DFT results

At the r2SCAN+rVV10 level, the RbMgCrBr6 (11-20) surface (P312, #149) (slab thickness = 13.3 Å) (remark: doubtful: it includes the strain energy of another functional's geometry) shows a surface energy per unit area of 0.3 J/m².
According to LDA, the Hf3Zr2Mn (100) surface (Cmmm, #65) (slab thickness = 4.9 Å) (remark: doubtful: it includes the strain energy of another functional's geometry) has a surface energy per unit area of 1.7 J/m².
At the TM level, the CaLaPd4Ga2 (11-20) surface (P-6m2, #187) (slab thickness = 4.4 Å) (remark: doubtful: it includes the strain energy of another functional's geometry) shows a surface energy per unit area of 1.3 J/m².
At the PBEsol level, the Pt2Ni2Cu5Al (100) surface (C2, #5) (slab thickness = 6.3 Å) shows a surface energy per unit area of 1.8 J/m².